DFT results

Compound  Space group  System  Method  Remark  Result
Au3AgIn  P3m1  -  LDA  doubtful: the k-mesh, or the interpolation on it, may be too coarse  density of electronic states g(E) within roughly 0.2 eV on either side of the Fermi level 0.325 states/eV per atom
MoNbW₂  P2/m  +1% biaxial strain in the (001) plane, indexed on the ordered cell  PBEsol  -  density of electronic states g(E) within roughly 0.4 eV on either side of the Fermi level 0.452 states/eV per atom
(010) GeO₈SiSn₂ surface  Cmm2  thickness t = 9.6 Å  PBEsol  -  conduction band minimum below the vacuum level 6.41 eV
alpha-Ga2O3  R-3c  (0001) surface, 4.5 Å film  PBE  -  average distance from each atom to its closest neighbor 1.845 Å; separation of the film's two opposite outermost atomic planes 2.823 Å; shortest interatomic distance 1.807 Å
(100) AsIn₂Sb surface  Pmn2₁  thickness t = 4.5 Å  PET-OMat-S (machine-learned potential)  -  surface energy 0.32 J m⁻²
TaSiC2  P63mc  In substituting for Ta, 1 in 8  r2SCAN  doubtful: it includes the strain energy of another functional's geometry  energy of substitution 1.52 eV
Au₂CsLiS₂  C2/m  -  LDA  -  directional harmonic mean hole mass ⟨1/mh*⟩⁻¹ 1.005 m_0
Pb2ZrTiO6  I4mm  -  LDA  -  computed VBM–CBM gap 2.19 eV
Ga₃InSe₄  Cm  -  PET-OMat-S+D3(BJ) (machine-learned potential)  -  formation energy -0.53 eV/atom
Al₅As₄GaSb₂  P3m1  -  PET-OMAD-S (machine-learned potential)  -  atomic volume 24.9 Å³ per atom
N₂VZr  P3̄m1  neutral carbon interstitial (Cᵢ), biaxially strained by -4.5% in the (0001) plane (ordered-cell indices), supercell of 36 atoms, chemical potentials of the pure elements  PBEsol  -  ΔEf 4.33 eV
VTaO4  I-4m2  -  SevenNet-l3i5 (machine-learned potential)  -  atomic volume 12.8 Å³ per atom